Computed values

When Ta3Mo (P4/mmm) is calculated with PET-OMAD-S (machine-learned potential), the frequency of the lowest Γ-point optical mode (negative values denote imaginary frequencies) is 108.0 1/cm.
We ran PBEsol on AlTaO4 (C2/m) and found that its frequency of the lowest Γ-point optical mode (negative values denote imaginary frequencies) is 93.67 1/cm, its mean electronic dielectric constant ε_∞ is 3.931 and its long-wavelength refractive index n_∞ averaged over polarisation directions is 1.983.
When In2GaN3 (Imm2) is calculated with PBEsol, the frequency of the lowest Γ-point optical mode (negative values denote imaginary frequencies) is 103.5 1/cm.
When PbSi3Ge4 (P-4m2) is calculated with MACE-MPA-0 (machine-learned potential), the frequency of the lowest Γ-point optical mode (negative values denote imaginary frequencies) is 47.72 1/cm.
When V6CN2 (P312) is calculated with PET-MAD-S 1.6 (machine-learned potential), the frequency of the lowest Γ-point optical mode (negative values denote imaginary frequencies) is 164.7 1/cm.
We ran PET-OMat-S (machine-learned potential) on Pt3Zn3Sn2 (Pm) and found that its frequency of the lowest Γ-point optical mode (negative values denote imaginary frequencies) is 48.64 1/cm.
When MgZnO2 (Pmmn) (+1% biaxial strain in the (010) plane) is calculated with PBEsol, the frequency of the lowest Γ-point optical mode (negative values denote imaginary frequencies) is 124.4 1/cm and the mean electronic dielectric constant ε_∞ is 4.135.
We ran PBE on MgEu (Pm-3m) (uniaxial [001] strain of -2%) and found that its frequency of the lowest Γ-point optical mode (negative values denote imaginary frequencies) is 177.6 1/cm.
We ran PBE on NaLaZr2O6 (Cmmm) and found that its frequency of the lowest Γ-point optical mode (negative values denote imaginary frequencies) is -122.5 1/cm.
We ran PET-OMAD-S (machine-learned potential) on InGaAlN3 (Cc) and found that its frequency of the lowest Γ-point optical mode (negative values denote imaginary frequencies) is 115.5 1/cm.
When NaZnAs (P4/nmm) ((001) biaxial strain, ε = +1.5%) is calculated with PBE, the frequency of the lowest Γ-point optical mode (negative values denote imaginary frequencies) is 47.28 1/cm.
When AgZn (P4/mmm) is calculated with PET-MAD-S 1.6 (machine-learned potential), the frequency of the lowest Γ-point optical mode (negative values denote imaginary frequencies) is 151.6 1/cm.